DFT results

Compound, Space group, Case, Theory, Remark, Surface formation energy [J/m2]
AlPd2Sr(010) surface, Pmmn, 13.8 Å slab, LDA, doubtful: it includes the strain energy of another functional's geometry, 1.32
InSc2Se(11-20) surface, R-3m, 3.6 Å slab, PBEsol, -, 1.12
HfZr2NbN4, P4/mmm, "(110) surface, 11.2 Å film", HSE03, doubtful: it includes the strain energy of another functional's geometry, 1.45
C4NbTa2Ti(100) surface, I-4m2, 11.0 Å slab, PBEsol, -, 1.88
HfSi3Ta4(101) surface, I4/mcm, 11.3 Å slab, optB88-vdW, doubtful: it includes the strain energy of another functional's geometry, 2.13
IrTiZn2(110) surface, F-43m, 6.5 Å slab, PBEsol, doubtful: the cell's symmetry or starting geometry may have kept it from a lower structure, 1.77
Ca3Ge2La(110) surface, Pmc2_1, 8.5 Å slab, PBEsol, -, 0.93
Ti4AlC2S, P-6m2, "(11-20) surface, 7.8 Å film", PET-MAD-S 1.6 (machine-learned potential), -, 2.44
AlBiTe3(110) surface, P2_1/m, 11.1 Å slab, HSE06, -, 0.16
Mo2Ti3(0001) surface, R-3m, 13.7 Å slab, WC, doubtful: it includes the strain energy of another functional's geometry, 2.58
Al2O7Si2(010) surface, C2/m, 12.2 Å slab, LDA, -, 1.80
Au2Cu(010) surface, Pnma, 6.0 Å slab, PBEsol, -, 1.34
Br6GeScTl(11-20) surface, P312, 10.5 Å slab, r²SCAN, -, 0.16
ScTaO4, P21, "(001) surface, 15.4 Å film", MACE-MPA-0 (machine-learned potential), -, 1.54
Au8Ga2Sb(110) surface, C2/m, 3.7 Å slab, rev-vdW-DF2, doubtful: it includes the strain energy of another functional's geometry, 0.96
InNiTiZn(110) surface, F-43m, 8.7 Å slab, PBEsol, -, 1.30